amorphous InGaZnO4, O atom (neighbours Zn at 2.01 Å (which has 5 O), In at 2.08 Å (5 O), In at 2.16 Å (5 O), Ga at 2.16 Å (4 O); 2.57 Å from the defect) at an O vacancy holding one H (charge +1; as H on metal; the missing O was bonded to 1 In, 2 Ga and 1 Zn; nearest metals Ga at 1.9 Å, Zn at 2.1 Å, In at 2.3 Å, Ga at 2.5 Å and Ga at 2.9 Å) by LAK ΔSCF on r2SCAN geometries (remark: not checked against measurements; a learned potential made the glass; without the cell's charged background, about 0.2 eV higher per unit of positive charge) → O 1s XPS binding energy shift vs. the mean over O atoms in the defect-free film -0.12 eV